First-principles data

Formula; Space group; Method; Result
Ca2NiPoO6; P21/c; HSE06; sizes of the largest moments within atomic spheres (Ni) 1.70 μB
Cu6MgO8; Fm-3m, No. 225; HSE06; sizes of the largest moments within atomic spheres (Cu) 0.69 μB
YCrCl6; C2, No. 5; HSE06; sizes of the largest moments within atomic spheres (Cr) 2.77 μB
SrLa4N5; Immm, No. 71; HSE06; sizes of the largest moments within atomic spheres (N) 0.54 μB